[r2SCAN+rVV10] ThTe₂Se [Cmcm]: width of the energy window where the principal components of Re ε differ in sign = 0.96 eV, chroma C* = 5, CIELAB L* = 71, a* = 0.00, b* = 5, minimum plasma energy over polarizations = 0.45 eV
[DFT-r2SCAN] BaLuPd₂P₂ [P6₃/mmc]: width of the energy window where the principal components of Re ε differ in sign = 0.53 eV, chroma C* = 5, CIELAB L* = 71, a* = -4, b* = 3, minimum plasma energy over polarizations = 0.62 eV
[DFT-r2SCAN] LiAl2 [Fd-3m]: width of the energy window where the principal components of Re ε differ in sign = 0.00 eV, chroma C* = 6, CIELAB L* = 87, a* = 1, b* = 6, minimum plasma energy over polarizations = 6.16 eV
[DFT-r2SCAN] Pd9Hg2Pb [I4mm]: width of the energy window where the principal components of Re ε differ in sign = 0.00 eV, chroma C* = 4, CIELAB L* = 82, a* = 2, b* = 3, minimum plasma energy over polarizations = 3.31 eV
[DFT-r2SCAN] CaLu2Pd3 [P4/mmm]: width of the energy window where the principal components of Re ε differ in sign = 0.00 eV, chroma C* = 21, CIELAB L* = 81, a* = 5, b* = 20, minimum plasma energy over polarizations = 5.73 eV
[DFT-r2SCAN] ordered Ba₀.₅Sr₀.₅Sn₃ [P6̄m2]: width of the energy window where the principal components of Re ε differ in sign = 0.25 eV, chroma C* = 2, CIELAB L* = 83, a* = 2, b* = -1, minimum plasma energy over polarizations = 2.85 eV
[DFT-r2SCAN] Pd₆Pt₉P₂ [R3̄]: width of the energy window where the principal components of Re ε differ in sign = 0.00 eV, chroma C* = 4, CIELAB L* = 83, a* = 1, b* = 4, minimum plasma energy over polarizations = 3.10 eV
[r2SCAN+rVV10] CsTaTe3 [P63/mmc]: width of the energy window where the principal components of Re ε differ in sign = 0.00 eV, chroma C* = 13, CIELAB L* = 61, a* = 9, b* = 10, minimum plasma energy over polarizations = 1.13 eV
[DFT-r2SCAN] ZrCl [P3̄m1]: width of the energy window where the principal components of Re ε differ in sign = 0.18 eV, chroma C* = 22, CIELAB L* = 76, a* = -13, b* = 18, minimum plasma energy over polarizations = 0.25 eV
[r2SCAN+rVV10] Nb₆RhPd [Pm3̄]: width of the energy window where the principal components of Re ε differ in sign = 0.00 eV, chroma C* = 1, CIELAB L* = 85, a* = -1, b* = -1, minimum plasma energy over polarizations = 2.92 eV
[DFT-r2SCAN] MoPtSi [Pnma]: width of the energy window where the principal components of Re ε differ in sign = 0.00 eV, chroma C* = 6, CIELAB L* = 78, a* = -1, b* = 6, minimum plasma energy over polarizations = 2.51 eV
[DFT-r2SCAN] ZrNbSi [Pnma]: width of the energy window where the principal components of Re ε differ in sign = 0.00 eV, chroma C* = 4, CIELAB L* = 77, a* = 0.00, b* = 4, minimum plasma energy over polarizations = 2.57 eV
[r2SCAN+rVV10] NbSeS₂ [P2₁/m]: width of the energy window where the principal components of Re ε differ in sign = 0.99 eV, chroma C* = 9, CIELAB L* = 67, a* = 3, b* = 9, minimum plasma energy over polarizations = 1.69 eV
[DFT-r2SCAN] ordered Mg₁.₅Hg₀.₅Pd [P4/mmm]: width of the energy window where the principal components of Re ε differ in sign = 0.00 eV, chroma C* = 4, CIELAB L* = 91, a* = -2, b* = 4, minimum plasma energy over polarizations = 6.64 eV
[DFT-r2SCAN] Y₅Ga₃ [C2/m]: width of the energy window where the principal components of Re ε differ in sign = 0.00 eV, chroma C* = 2, CIELAB L* = 74, a* = 2, b* = 0.00, minimum plasma energy over polarizations = 1.14 eV
[DFT-r2SCAN] PtIn₂ [Fm3̄m]: width of the energy window where the principal components of Re ε differ in sign = 0.00 eV, chroma C* = 29, CIELAB L* = 83, a* = 7, b* = 28, minimum plasma energy over polarizations = 7.96 eV
[DFT-r2SCAN] SrPt₂Al₂ [I4/mmm]: width of the energy window where the principal components of Re ε differ in sign = 0.00 eV, chroma C* = 20, CIELAB L* = 85, a* = -2, b* = 20, minimum plasma energy over polarizations = 5.21 eV
[r2SCAN+rVV10] TiTa₃B₄ [Pmm2]: width of the energy window where the principal components of Re ε differ in sign = 0.00 eV, chroma C* = 6, CIELAB L* = 76, a* = 1, b* = 6, minimum plasma energy over polarizations = 3.42 eV
[r2SCAN+rVV10] Ba₂Zn₃Bi₄ [P4mm]: width of the energy window where the principal components of Re ε differ in sign = 0.65 eV, chroma C* = 4, CIELAB L* = 77, a* = -1, b* = -4, minimum plasma energy over polarizations = 0.68 eV
[r2SCAN+rVV10] Sb₈Te₃ [R3̄m]: width of the energy window where the principal components of Re ε differ in sign = 0.00 eV, chroma C* = 3, CIELAB L* = 89, a* = 0.00, b* = -3, integrated solar absorptance A_sol of an optically flat surface = 31 %
[DFT-r2SCAN] MgPdSn [Pnma]: width of the energy window where the principal components of Re ε differ in sign = 0.00 eV, chroma C* = 6, CIELAB L* = 85, a* = 2, b* = 6, minimum plasma energy over polarizations = 4.48 eV
[DFT-r2SCAN] HfRe₂ [P6₃/mmc]: width of the energy window where the principal components of Re ε differ in sign = 0.00 eV, chroma C* = 7, CIELAB L* = 83, a* = 0.00, b* = 7, integrated solar absorptance A_sol of an optically flat surface = 38 %
[DFT-r2SCAN] Ca₂Al₃Si₄ [Cmc2₁]: width of the energy window where the principal components of Re ε differ in sign = 0.00 eV, chroma C* = 1, CIELAB L* = 84, a* = -1, b* = 1, minimum plasma energy over polarizations = 2.54 eV
[DFT-r2SCAN] NaSr3Bi4I2 [I4/mmm]: width of the energy window where the principal components of Re ε differ in sign = 2.30 eV, chroma C* = 26, CIELAB L* = 81, a* = -1, b* = 26, minimum plasma energy over polarizations = 0.36 eV